{"formula": "(010)-oriented AlGa2In2As5 surface", "sg": "Cm, #8", "case": "6.2 Å thick", "xc": "GGA-PBEsol", "surface energy [J/m2]": 0.68}
{"formula": "Zr3C2N", "sg": "P-31m", "case": "(10-10) surface, 14.6 Å film", "xc": "MACE-MPA-0 (machine-learned potential)", "surface energy [J/m2]": 2.64}
{"formula": "(010)-oriented GaIn2Sb3 surface", "sg": "Imm2, #44", "case": "20.3 Å thick", "xc": "LDA", "remark": "doubtful: it includes the strain energy of another functional's geometry", "surface energy [J/m2]": 0.55}
{"formula": "(100)-oriented HfGeO4 surface", "sg": "Cmmm, #65", "case": "16.5 Å thick", "xc": "BLYP", "remark": "doubtful: it includes the strain energy of another functional's geometry", "surface energy [J/m2]": 0.69}
{"formula": "(001)-oriented B1 AlN surface", "case": "18.2 Å thick", "xc": "r2SCAN+rVV10", "surface energy [J/m2]": 1.82}
{"formula": "(010)-oriented CaF2 surface", "sg": "Pnma, #62", "case": "7.1 Å thick", "expt.": "CaF2 (Fm-3m): surface energy 0.45 J/m² (298 K)", "xc": "GGA-PBE", "remark": "doubtful: it includes the strain energy of another functional's geometry", "surface energy [J/m2]": 0.48}
{"formula": "(001)-oriented Ta2HfSi6 surface", "sg": "C222, #21", "case": "19.9 Å thick", "xc": "WC", "remark": "doubtful: it includes the strain energy of another functional's geometry", "surface energy [J/m2]": 2.63}
{"formula": "(100)-oriented ordered MgS0.8Te0.2 surface", "sg": "I-4m2, #119", "case": "8.3 Å thick", "xc": "GGA-PBEsol", "surface energy [J/m2]": 0.53}
{"formula": "(100)-oriented laurionite-type HPbOBr surface", "case": "10.9 Å thick", "xc": "r²SCAN", "surface energy [J/m2]": 0.36}
{"formula": "(100)-oriented NbTiGeSi3 surface", "sg": "C2, #5", "case": "8.4 Å thick", "xc": "GGA-PBEsol", "surface energy [J/m2]": 2.04}
{"formula": "(0001)-oriented 4H-Ag surface", "case": "11.7 Å thick", "expt.": "Ag (Fm-3m): mean surface energy 1.12 J/m² (polycrystal)", "xc": "GGA-PBEsol", "surface energy [J/m2]": 1.02}
{"formula": "(110)-oriented LuLaN2 surface", "sg": "P4/mmm, #123", "case": "7.5 Å thick", "xc": "LDA", "surface energy [J/m2]": 0.72}
{"formula": "(11-20)-oriented ordered HgS0.2Se0.8 surface", "sg": "R3m, #160", "case": "8.6 Å thick", "xc": "r²SCAN", "remark": "doubtful: it includes the strain energy of another functional's geometry", "surface energy [J/m2]": 0.16}
{"formula": "(10-10)-oriented PbGaY surface", "sg": "P-62m, #189", "case": "19.9 Å thick", "xc": "GGA-PBEsol", "surface energy [J/m2]": 0.85}
{"formula": "InGa2N3", "sg": "Cmc21", "case": "(100) surface, 9.9 Å film", "xc": "PET-MAD-S 1.6 (machine-learned potential)", "surface energy [J/m2]": 1.77}
{"formula": "B20 RuGe", "sg": "P213", "case": "(001) surface, 4.8 Å film", "xc": "GGA-PBE", "remark": "doubtful: it includes the strain energy of another functional's geometry", "surface energy [J/m2]": 1.20}